Task: estimate the DFT-r2SCAN result for Al₂ScY (Fm3̄m).
Answer: optical reflectivity R at 450 nm 55 %, optical reflectivity R at 550 nm 61 %, optical reflectivity R at 633 nm 60 % and optical reflectivity R at 650 nm 59 %

Q: What does DFT-r2SCAN give for InPt₄Zr (Cmcm)?
A: The electronic density of states at the Fermi level N(EF) is 0.29 per eV per atom.

Q: What does r2SCAN+rVV10 give for C₁₀H₁₂O₄N₂ (P1̄)?
A: The elastic stiffness C44 is 36.9 GPa, the elastic stiffness C55 is 7.8 GPa, the elastic stiffness C66 is 4.9 GPa, the elastic stiffness C14 is 0.7 GPa, the elastic stiffness C15 is 0.6 GPa and the elastic stiffness C16 is -1.2 GPa.

Q: What does DFT-r2SCAN give for B₂Mn₆Si (Immm)?
A: The logarithmic volume derivative of the magnetic moment is 1.50 and the hydrostatic bulk modulus is 147 GPa.

Task: estimate the DFT-r2SCAN result for CSc₂Se (P6₃/mmc).
Answer: colour parameter L* 71, CIELAB red-green coordinate a* -5, colour coordinate b* 6 and C* (CIELAB color) 8

Task: estimate the DFT-r2SCAN result for InNi₂Sc₈ (C2/m).
Answer: n(Sc 3d) per atom summed over filled states 1.8, occupied Sc 3d band center relative to the Fermi level -1.35 eV, n(Ni 3d) per atom summed over filled states 8.8, occupied Ni 3d band center relative to the Fermi level -2.40 eV, n(In 5s) per atom summed over filled states 1.3 and occupied In 5s band center relative to the Fermi level -5.89 eV

Task: estimate the r2SCAN shifted to the HSE06 gap result for As₂O₈SbTl (P3̄).
Answer: ordinary refractive index at 589 nm 1.83 and RI at 589 nm (along c) 1.89

Task: estimate the DFT-r2SCAN result for EuPdP (P63/mmc).
Answer: volume-normalised absorption cross-section of a small spherical particle in water over 400–700 nm 28 μm²/μm³ and volume-normalised absorption cross-section of a small spherical particle in water over 700–1350 nm 6.6 μm²/μm³

Task: estimate the r2SCAN+rVV10 result for Rb2MnHf2Se6 (C2/m).
Answer: n(Rb 4p) per atom summed over filled states 6.0, normalized first moment of the occupied Rb 4p projected density of states about the VBM -11.30 eV, n(Mn 3d) per atom summed over filled states 5.3, normalized first moment of the occupied Mn 3d projected density of states about the VBM -2.74 eV, n(Hf 5d) per atom summed over filled states 2.6 and n(Se 4p) per atom summed over filled states 4.8

Task: estimate the DFT-r2SCAN result for CsO₃RbZr (C2/c).
Answer: minimum zirconium–oxygen bond distance d_min 1.93 angstrom, minimum rubidium–oxygen bond distance d_min 2.77 angstrom and minimum cesium–oxygen bond distance d_min 3.06 angstrom

Q: What does DFT-r2SCAN give for ordered Ta₀.₂₅Nb₀.₇₅Mo (Pmmm)?
A: The computed Eg is 0.00 eV.

Task: estimate the DFT-HSE06 result for TlInAt2 (R-3m).
Answer: computed smallest direct band-gap energy Eg,dir 1.48 eV, computed band gap including spin-orbit coupling 1.02 eV and computed direct band gap with SOC 1.02 eV